DFT results

thallium bismuth diselenide (TlBiSe2) [R-3m]; r²SCAN+rVV10; minimum optical vibrational frequency: 44 cm⁻¹; highest optical phonon frequency for q → 0 including the nonanalytic term: 160 cm⁻¹
TiSnO4 [Pc]; r2SCAN; theoretical density: 5.64 g/cm3; signed distance to the hull of all other phases (positive above): 27 meV atom⁻¹; cohesion energy: 5.79 eV atom⁻¹
silver thioaluminate (AgAlS2) [R-3m]; r2SCAN; total magnetic moment per atom: 0.00 μB/atom
RbGa7 [R-3m]; r²SCAN+rVV10; theoretical density: 5.39 g/cm3; signed distance to the hull of all other phases (positive above): -33 meV atom⁻¹; cohesion energy: 2.91 eV atom⁻¹; N(EF): 0.22 per eV per atom
hexagonal cadmium dihydroxide; HSE06; computed minimum vertical gap between the valence and conduction bands: 3.79 eV
anhydrous magnesium chloride (MgCl2) [P-31m]; r2SCAN; total magnetic moment per atom: 0.00 μB/atom
AuCu3-type ThSn3 [Pm-3m]; r²SCAN+rVV10; enthalpy of formation: -0.47 eV atom⁻¹
YPtAs [P6_3/mmc]; r2SCAN; V/N: 20.2 A^3/atom
Ba5Zr2O9 [P2/c], temperature: 300; Boltzmann equation in PET-MAD, on a structure that the potential relaxed and DFT didn't; relative coherence contribution to the lattice thermal conductivity at 300 K (BTE, machine-learned potential): 38 %; four-phonon scattering fraction for heat-carrying phonons at 300 K (BTE, MLIP): 7 %; phonon MFP at 50% of cumulative κL at 300 K from the Boltzmann transport equation with an MLIP: 3.9 nm
LiRaF3 [Pm-3m]; HSE06; computed minimum vertical gap between the valence and conduction bands: 9.10 eV; computed energy gap including spin-orbit interaction: 8.90 eV
TaSbO4 [Cc]; PBEsol; enthalpy of formation: -2.28 eV atom⁻¹
NbBeGa2 [I4/mmm]; r2SCAN; electron-phonon-coupling-weighted log-average phonon energy: 18.2 meV; twice the first moment of the Eliashberg function α²F(ω) in r2SCAN: 182 meV²
TiNbMo [I4mm]; r2SCAN; total magnetic moment per atom: 0.00 μB/atom
NbTe4I [C2/m]; r²SCAN+D4; theoretical density: 5.85 g/cm3; signed distance to the hull of all other phases (positive above): 12 meV atom⁻¹
Cs2SnGe3O9 [P6_3/m], gap: G0W0; G₀W₀@r²SCAN; computed minimum direct G0W0 band gap without excitonic effects: 6.02 eV
Li3Ge [Fm-3m]; PBEsol; total magnetic moment per atom: 0.00 μB/atom